Simulation summary

Calculations on Li substituting for Hf in Co2HfSi2 (I4/mmm) (1 in 5) with PBEsol yield a ΔE<sub>sub</sub> of 2.19 eV. Calculations on the (010) surface plane of Y-Pd-Zn compound YPd<sub>6</sub>Zn<sub>5</sub> (Cmmm) (12.3 Å thick film) with HSE06 yield an E<sub>vac</sub> − E<sub>F</sub> of 4.21 eV. With PBEsol, we obtain for the (11-20) surface plane of Zn<sub>4</sub>HgS<sub>3</sub>Te<sub>2</sub> (R3m) (4.1 Å thick film) an ionization potential of 5.68 eV. With vdW-DF, we obtain for the (010) surface plane of La-Ag-In compound La<sub>3</sub>Ag<sub>3</sub>In (P-1) (11.2 Å thick film) an E<sub>vac</sub> − E<sub>F</sub> of 2.15 eV. Calculations on Nb3Ru (Immm) with r2SCAN yield a cell volume per atom of 16.8 Å^3/atom. With PBEsol, we obtain for a neutral Al vacancy in a sheet of CuAlTe2 (36-atom cell, from the pure elements) (remark: doubtful) an energy of formation of 1.76 eV. With r2SCAN, we obtain for Ge substituting for W in SrWO4 (C2/c) (1 in 4) an a-axis length of 7.669 Å, a lattice parameter b of 11.92 Å, a c-axis lattice parameter of 5.419 Å, an average bond length at the dopant site (4 nearest neighbors) of 1.770 Å and a volume change per atom of -0.684 %. Calculations on the (110) surface of Al2CO (I-42d) (6.2 Å film) with HSE06 yield an E<sub>surf</sub> of 1.77 J m-2. Calculations on a neutral copper vacancy defect (Vac<sub>Cu</sub>) in Au-Ag-Cu compound Au<sub>5</sub>Ag<sub>2</sub>Cu (C2/m) (32-site supercell) with vdW-DF yield a N(E) within ~0.4 eV of E<sub>F</sub> of 0.271 states/eV per atom. Calculations on a neutral yttrium vacancy defect (Vac<sub>Y</sub>) (12-fold site) in yttrium palladium silicide Y<sub>2</sub>Pd<sub>5</sub>Si<sub>2</sub> (P4/mmm) (36-atom supercell, referenced to the pure elements) with r2SCAN+SOC (remark: doubtful) yield an energy of formation of 4.37 eV. With HSE03, we obtain for the (11-20) surface plane of V-Ni-Ga compound VNiGa (P-6m2) (4.1 Å thick film) (remark: doubtful: it includes the strain energy of another functional's geometry) an E<sub>surf</sub> of 1.90 J m-2. Calculations on SnSO<sub>5</sub> (C2/c) with HSE06 (remark: doubtful) yield a directional harmonic mean hole mass ⟨1/m<sub>h</sub>*⟩⁻¹ of 4.201 m_e. Calculations on the (001) surface plane of titanium vanadium germanide TiVGe (P4/nmm) (14.0 Å thick film) with LDA yield a magnetization M of 0.00 μ_B/atom. Calculations on the Ru-Rh-Co-Al compound Ru<sub>3</sub>Rh<sub>2</sub>CoAl<sub>6</sub> (Immm) with optB86b-vdW yield a N(E) within ~0.4 eV of E<sub>F</sub> of 0.461 states/eV per atom. With rVV10, we obtain for a nickel dopant on an indium site (Ni<sub>In</sub>) (site 2 of 2) in epsilon-InSe (1 in every 16 substituted) a net spin magnetization integrated over the cell of 1 Bohr magnetons and a largest atomic spin magnetic moment of 0.704 Bohr magnetons. With PET-MAD-S 1.6 (machine-learned potential), we obtain for the (110) surface plane of Y-Zr-Zn compound YZrZn<sub>2</sub> (Fm-3m) (4.8 Å thick film) an E<sub>surf</sub> of 1.13 J m-2.